Simulation summary

formula  symmetry  theory  formation energy per atom [eV/atom]
O20 Sn7 Ti3  Cmmm  r2SCAN  -2.3